Simulation summary

At the ωB97M-V/SMD//B3LYP-D4 with no outer waters level, the aqueous conversion of [WO2(H3SiO4)2(H2O)2] (distorted octahedral, singlet, ligand bound by 2 O, protonated at O ×6) to [WO(H3SiO4)2(OH)2(H2O)] (octahedral, singlet, ligand bound by 2 O, protonated at O ×6) (balanced by liquid water; ligand, in any protonation state: silicate) (remark: not checked against measurements) shows a standard Gibbs free energy change at 25 °C of 3.7 kJ mol⁻¹.
At the ωB97M-V/SMD//B3LYP-D4 with no outer waters level, the aqueous conversion of [Ce(HO2)2(OH)(H2O)4] (roughly square antiprismatic, doublet, ligand bound by 2 O and 1 OH, protonated at O and coordinated O) to [Ce(HO2)2(OH)(H2O)] (trigonal prismatic, doublet, ligand bound by 2 O and 2 OH, protonated at coordinated O ×2) (balanced by liquid water; ligand, in any protonation state: peroxide) (remark: not checked against measurements) shows a standard Gibbs free energy change at 25 °C of -11.5 kJ mol⁻¹.
At the ωB97M-V/SMD//B3LYP-D4 with no outer waters level, the aqueous conversion of [Sn(C2H3O2)(OH)3(H2O)2] (distorted octahedral, singlet, ligand bound by 1 carboxyl O) to [Sn(C2H4O2)(OH)4] (trigonal bipyramidal, singlet, ligand bound by 1 carboxyl O, protonated at carboxyl O) (balanced by liquid water; ligand, in any protonation state: acetate) (remark: not checked against measurements) shows a standard Gibbs free energy change at 25 °C of 14.1 kJ mol⁻¹.
At the ωB97M-V/SMD//B3LYP-D4 with no outer waters level, the aqueous conversion of [Ba(HPO4)(H2O)8] (capped square antiprismatic, singlet, ligand bound by 1 phosphoryl O, protonated at phosphoryl O) to [Ba(HPO4)(H2O)7] (dodecahedral, singlet, ligand bound by 1 phosphoryl O, protonated at phosphoryl O) (balanced by liquid water; ligand, in any protonation state: phosphate) (remark: not checked against measurements) shows a standard Gibbs free energy change at 25 °C of -9.0 kJ mol⁻¹.
At the ωB97M-V/SMD//B3LYP-D4 with no outer waters level, the aqueous conversion of [Cu(NCS)(H2O)3] (distorted tetrahedral, singlet, ligand bound by 1 N) to [Cu(NCS)(H2O)2] (T-shaped, singlet, ligand bound by 1 N) (balanced by liquid water; ligand, in any protonation state: thiocyanate) (remark: not checked against measurements) shows a standard Gibbs free energy change at 25 °C of -10.2 kJ mol⁻¹.
At the LC-ωPBE-D3(BJ)/SMD//B3LYP-D4 with no outer waters level, the aqueous conversion of [Fe(C4H4O6)(H2O)4]⁺ (octahedral, sextet, ligand bound by 1 alcohol O and 1 carboxyl O, protonated at alcohol O and carboxyl O) to [Fe(C4H4O6)(H2O)3]⁺ (octahedral, sextet, ligand bound by 1 alcohol OH and 2 carboxyl O, protonated at alcohol O and coordinated alcohol O) (balanced by liquid water; ligand, in any protonation state: L-tartrate) (remark: not checked against measurements) shows a standard Gibbs free energy change at 25 °C of 5.1 kJ mol⁻¹.
According to r2SCAN-D4/SMD//B3LYP-D4 with no outer waters, the aqueous conversion of [Ni(C2H3O2)(OH)(H2O)4] (octahedral, triplet, ligand bound by 1 carboxyl O) to [Ni(C2H3O2)(OH)(H2O)3] (square pyramidal, triplet, ligand bound by 1 carboxyl O) (balanced by liquid water; ligand, in any protonation state: acetate) (remark: not checked against measurements) has a standard Gibbs free energy change at 25 °C of 12.9 kJ mol⁻¹.
At the LC-ωPBE-D3(BJ)/SMD//B3LYP-D4 with no outer waters level, the aqueous conversion of [NbO(C2H3O2)(OH)2(H2O)] (distorted octahedral, singlet, ligand bound by 2 carboxyl O) to [NbO(C2H3O2)(OH)2] (square pyramidal, singlet, ligand bound by 2 carboxyl O) (balanced by liquid water; ligand, in any protonation state: acetate) (remark: not checked against measurements) shows a standard Gibbs free energy change at 25 °C of 8.1 kJ mol⁻¹.
According to PBE0-D3(BJ)/SMD//B3LYP-D4 with no outer waters, the aqueous conversion of [Hf(CO3)(OH)2(H2O)3] (pentagonal bipyramidal, singlet, ligand bound by 2 O) to [Hf(CO3)(OH)2(H2O)2] (trigonal prismatic, singlet, ligand bound by 2 O) (balanced by liquid water; ligand, in any protonation state: carbonate) (remark: not checked against measurements) has a standard Gibbs free energy change at 25 °C of 4.4 kJ mol⁻¹.
According to LC-ωPBE-D3(BJ)/SMD//B3LYP-D4 with no outer waters, the aqueous conversion of [Zn(C2H2N3)(H2O)5]⁺ (octahedral, singlet, ligand bound by 1 ring N) to [Zn(C2H2N3)(H2O)4]⁺ (trigonal bipyramidal, singlet, ligand bound by 1 ring N) (balanced by liquid water; ligand, in any protonation state: 1,2,4-triazole) (remark: not checked against measurements) has a standard Gibbs free energy change at 25 °C of -8.5 kJ mol⁻¹.
At the LC-ωPBE-D3(BJ)/SMD//B3LYP-D4 with no outer waters level, the aqueous conversion of [Co(NH3)(H2O)5]³⁺ (octahedral, singlet) to [Co(NH3)(H2O)5]³⁺ (octahedral, quintet) (remark: not checked against measurements) shows a standard Gibbs free energy change at 25 °C of 61.4 kJ mol⁻¹.
At the LC-ωPBE-D3(BJ)/SMD//B3LYP-D4 with no outer waters level, the aqueous conversion of [VO2(C2H4NO2)(H2O)] (distorted trigonal bipyramidal, singlet, ligand bound by 1 amine N and 1 carboxyl O) to [VO2(C2H5NO2)(OH)] (tetrahedral, singlet, ligand bound by 1 carboxyl O, protonated at amine N) (balanced by liquid water; ligand, in any protonation state: glycinate) (remark: not checked against measurements) shows a standard Gibbs free energy change at 25 °C of -0.9 kJ mol⁻¹.
At the PBE0-D3(BJ)/SMD//B3LYP-D4 with no outer waters level, the aqueous conversion of [Ti(C2O4)(OH)(H2O)3]⁺ (distorted octahedral, singlet, ligand bound by 2 carboxyl O) to [Ti(C2O4)(OH)(H2O)4]⁺ (pentagonal bipyramidal, singlet, ligand bound by 2 carboxyl O) (balanced by liquid water; ligand, in any protonation state: oxalate) (remark: not checked against measurements) shows a standard Gibbs free energy change at 25 °C of 16.3 kJ mol⁻¹.
At the ωB97M-V/SMD//B3LYP-D4 with 12 explicit outer waters and a learned potential's vibrations level, the aqueous conversion of [Sc(C2O4)(H2O)5]⁺ (capped trigonal prismatic, singlet, ligand bound by 2 carboxyl O) to [Sc(C2O4)(H2O)6]⁺ (square antiprismatic, singlet, ligand bound by 2 carboxyl O) (balanced by liquid water; ligand, in any protonation state: oxalate) (remark: not checked against measurements; unsure by about 10 kJ/mol) shows a standard Gibbs free energy change at 25 °C of 19.0 kJ mol⁻¹.
At the ωB97M-V/SMD//B3LYP-D4 with no outer waters level, the formation of trigonal bipyramidal [TiBr(OH)₃(H₂O)] (singlet) from distorted octahedral [TiBr(OH)₃(H₂O)₂] (singlet) in water (water in the balanced reaction taken as liquid) (remark: not checked against measurements) shows a standard Gibbs free energy change at 25 °C of 10.7 kJ mol⁻¹.
At the LC-ωPBE-D3(BJ)/SMD//B3LYP-D4 with no outer waters level, the aqueous conversion of [Co(C6H5O2)(H2O)4]⁺ (octahedral, quartet, ligand bound by 1 phenolic O and 1 phenolic OH, protonated at coordinated phenolic O) to [Co(C6H5O2)(H2O)3]⁺ (trigonal bipyramidal, quartet, ligand bound by 1 phenolic O and 1 phenolic OH, protonated at coordinated phenolic O) (balanced by liquid water; ligand, in any protonation state: catecholate) (remark: not checked against measurements) shows a standard Gibbs free energy change at 25 °C of 1.3 kJ mol⁻¹.
According to LC-ωPBE-D3(BJ)/SMD//B3LYP-D4 with no outer waters, the aqueous conversion of [Ni(HO2)3(H2O)3]⁻ (octahedral, triplet, ligand bound by 3 O, protonated at O ×3) to [Ni(HO2)2(H2O2)(OH)(H2O)2]⁻ (octahedral, triplet, ligand bound by 2 O and 1 OH, protonated at O ×3 and coordinated O) (balanced by liquid water; ligand, in any protonation state: peroxide) (remark: not checked against measurements) has a standard Gibbs free energy change at 25 °C of 1.6 kJ mol⁻¹.
At the LC-ωPBE-D3(BJ)/SMD//B3LYP-D4 with no outer waters level, the aqueous conversion of [Fe(NO3)(H2O)5]⁺ (octahedral, quintet, ligand bound by 1 O) to [Fe(NO3)(H2O)4]⁺ (octahedral, quintet, ligand bound by 2 O) (balanced by liquid water; ligand, in any protonation state: nitrate) (remark: not checked against measurements) shows a standard Gibbs free energy change at 25 °C of 4.4 kJ mol⁻¹.
At the ωB97M-V/SMD//B3LYP-D4 with no outer waters level, the aqueous conversion of [NbO(C2O4)(OH)(H2O)2] (distorted octahedral, singlet, ligand bound by 2 carboxyl O) to [NbO(C2O4)(OH)(H2O)3] (pentagonal bipyramidal, singlet, ligand bound by 2 carboxyl O) (balanced by liquid water; ligand, in any protonation state: oxalate) (remark: not checked against measurements) shows a standard Gibbs free energy change at 25 °C of 6.9 kJ mol⁻¹.
According to ωB97M-V/SMD//B3LYP-D4 with no outer waters, the aqueous conversion of [Bi(C2H8N2)(H2O)5]³⁺ (distorted pentagonal bipyramidal, singlet, ligand bound by 2 amine N) to [Bi(C2H8N2)(H2O)4]³⁺ (octahedral, singlet, ligand bound by 2 amine N) (balanced by liquid water; ligand, in any protonation state: ethylenediamine) (remark: not checked against measurements) has a standard Gibbs free energy change at 25 °C of 4.8 kJ mol⁻¹.
According to ωB97M-V/SMD//B3LYP-D4 with no outer waters, the aqueous conversion of [In(C3H2O4)(OH)(H2O)3] (octahedral, singlet, ligand bound by 2 carboxyl O) to [In(C3H3O4)(OH)2(H2O)3] (octahedral, singlet, ligand bound by 1 carboxyl O, protonated at carboxyl O) (balanced by liquid water; ligand, in any protonation state: malonate) (remark: not checked against measurements) has a standard Gibbs free energy change at 25 °C of 32.4 kJ mol⁻¹.
At the r2SCAN-D4/SMD//B3LYP-D4 with no outer waters level, the aqueous conversion of [Cu(CHO2)(H2O)2] (distorted T-shaped, singlet, ligand bound by 1 carboxyl O) to [Cu(CHO2)(H2O)] (linear, singlet, ligand bound by 1 carboxyl O) (balanced by liquid water; ligand, in any protonation state: formate) (remark: not checked against measurements) shows a standard Gibbs free energy change at 25 °C of -3.3 kJ mol⁻¹.
According to LC-ωPBE-D3(BJ)/SMD//B3LYP-D4 with no outer waters, the aqueous conversion of [Sn(C2H6O7P2)(H2O)3] (roughly square pyramidal, singlet, ligand bound by 2 phosphoryl O, protonated at alcohol O and phosphoryl O ×2) to [Sn(C2H6O7P2)(H2O)] (seesaw, singlet, ligand bound by 1 alcohol OH and 2 phosphoryl O, protonated at coordinated alcohol O and phosphoryl O ×2) (balanced by liquid water; ligand, in any protonation state: 1-hydroxyethane-1,1-diphosphonate) (remark: not checked against measurements) has a standard Gibbs free energy change at 25 °C of -14.6 kJ mol⁻¹.
At the ωB97M-V/SMD//B3LYP-D4 with 12 explicit outer waters and a learned potential's vibrations level, the aqueous conversion of [MoO2(C4H4O5)(H2O)2] (octahedral, singlet, ligand bound by 1 alcohol O and 1 carboxyl O, protonated at carboxyl O) to [MoO2(C4H5O5)(OH)(H2O)] (octahedral, singlet, ligand bound by 1 alcohol OH and 1 carboxyl O, protonated at carboxyl O and coordinated alcohol O) (balanced by liquid water; ligand, in any protonation state: L-malate) (remark: not checked against measurements; unsure by about 10 kJ/mol) shows a standard Gibbs free energy change at 25 °C of 8.0 kJ mol⁻¹.